DFT results

| crystal | case | functional | lowest zone-center optical phonon frequency [cm-1] |
|---|---|---|---|
| solid Rh(C6H8)(C5H4Me) (C6H8 has SMILES C1=CCCC=C1) | molecular crystal, sp. gr. P21/c, Z(primitive) = 4, assumed isotypic with the Ir analogue | rev-vdW-DF2 | 20 |
| solid W(C5H4tBu)2H2 | molecular crystal, space group P-1, 2 formula units per primitive cell, hypothetical packing copied from the Mo analogue | rev-vdW-DF2 | 27 |